First-principles data

tetragonal MnCd2 (P4/mmm, #123), constrained to the MnAl2 lattice | TM (remark: doubtful) | mean Fermi velocity 3.848 10⁵ m/s
cubic ReMn2Ga (Fm-3m, #225) | AM05 | mean Fermi velocity 2.568 10⁵ m/s | shear modulus (Hill average) 118.1 GPa | Young's modulus (Hill average) 311.8 GPa | elastic constant C11 414.6 GPa | elastic constant C12 224.6 GPa | elastic constant C44 136.7 GPa
Cu3Au-type TiPt3, uniaxially strained by -3% along [110] | GGA-PBEsol | mean Fermi velocity 2.544 10⁵ m/s | energy relative to the unstrained cell 16.39 meV/atom | uniaxial stress, positive in tension -12.41 GPa
trigonal ZnBi2 (P-3m1, #164), +5.4% [1-100]/[0001] shear strain | TPSS | mean Fermi velocity 7.316 10⁵ m/s
trigonal RuIr (P-3m1, #164), (0001) in-plane biaxial strain of -2% | rev-vdW-DF2 | mean Fermi velocity 5.266 10⁵ m/s
cubic La2AgHg (Fm-3m, #225) | GGA-PBEsol | mean Fermi velocity 3.771 10⁵ m/s | shear modulus (Hill average) 13.18 GPa | Young's modulus (Hill average) 36.76 GPa | elastic constant C11 64.63 GPa | elastic constant C12 54.70 GPa | elastic constant C44 24.73 GPa
cubic ZnIr2Ge (Fm-3m, #225) | GGA-PBEsol (remark: doubtful) | mean Fermi velocity 3.505 10⁵ m/s
orthorhombic PdCu2Si (Amm2, #38) | r²SCAN (remark: doubtful) | mean Fermi velocity 7.127 10⁵ m/s
cubic ScBi (Pm-3m, #221) | HSE (remark: doubtful) | mean Fermi velocity 3.939 10⁵ m/s
In (P63/mmc) | DFT-LDA (remark: doubtful) | mean Fermi velocity 13.34 10⁵ m/s
rhombohedral HfAlS2 (R-3m, #166) | r²SCAN (remark: doubtful) | mean Fermi velocity 5.855 10⁵ m/s
orthorhombic Tl2AgSb (Amm2, #38) | GGA-PBEsol (remark: doubtful) | mean Fermi velocity 7.762 10⁵ m/s
rhombohedral TiSe2 (R-3m, #166), (0001) in-plane biaxial strain of +2.4% | DFT-LDA | mean Fermi velocity 3.269 10⁵ m/s
Bi (Pnma), at 2 GPa | DFT-LDA | mean Fermi velocity 7.658 10⁵ m/s
cubic CdZn (Pm-3m, #221) | DFT-LDA (remark: doubtful) | mean Fermi velocity 13.09 10⁵ m/s
hcp Ta (P6_3/mmc, #194) | r²SCAN (remark: doubtful) | mean Fermi velocity 4.649 10⁵ m/s